Pb2O3 in P2_1/c, No. 14, pressurized to 8 GPa by HSE06 => calculated lowest direct band-gap energy E_dir 2.165 eV
Sc5C3N in P6_3mc, No. 186, +4.5% shear, axes [0001] and [1-100] by HSEsol => calculated lowest direct band-gap energy E_dir 0.559 eV
Ruddlesden-Popper ZrBa2O4 in I4/mmm, No. 139, -1.5% (001) biaxial strain by evGW@r²SCAN => calculated lowest direct band-gap energy E_dir 5.363 eV
ScCsS2 in R-3m, No. 166 by HSE06 => calculated lowest direct band-gap energy E_dir 3.493 eV
CdGe2I6 in C2/m, No. 12 by HSE06 => calculated lowest direct band-gap energy E_dir 2.971 eV
FeMg2H6 in Fm-3m, No. 225 by B3LYP => calculated lowest direct band-gap energy E_dir 4.583 eV
K2GeH6 in Fm-3m, on the lattice of K2SiH6 by r²SCAN0 => calculated lowest direct band-gap energy E_dir 3.445 eV
AlInPAs in Pmm2, No. 25, -2.4% (010) biaxial strain by HSE06 => calculated lowest direct band-gap energy E_dir 1.783 eV
Rb2TeSOF4 in Cm, No. 8 by WC => calculated lowest direct band-gap energy E_dir 2.099 eV
chalcopyrite GaCuSe2 in I-42d, No. 122 by DD-RSH-CAM => calculated lowest direct band-gap energy E_dir 1.777 eV; vs expt.: band gap 1.68 eV (bulk)
TiCu2STe2 in C2/m, No. 12 by HISS+SOC => calculated lowest direct band-gap energy E_dir 0.938 eV
Cd5HgSe4Te2 in P3m1, +3% uniaxial strain along [11-20] by HSE06 => calculated lowest direct band-gap energy E_dir 0.477 eV, strain energy per atom 3.604 meV atom⁻¹, longitudinal stress in uniaxial tension (+) or compression (−) 1.232 GPa
ZnAgSO4F in C2/c, No. 15 by PBEsol+D3 => calculated lowest direct band-gap energy E_dir 2.437 eV
Li3FrS2 in P-3m1, No. 164 by r²SCAN+SOC => calculated lowest direct band-gap energy E_dir 3.148 eV
Mg2Be2Se3Te in R3m, No. 160, -1% [1-100] uniaxial strain by HSE06 => calculated lowest direct band-gap energy E_dir 1.946 eV
Zn3RbCs2H9 in R-3m, No. 166 by HSE06 => calculated lowest direct band-gap energy E_dir 1.900 eV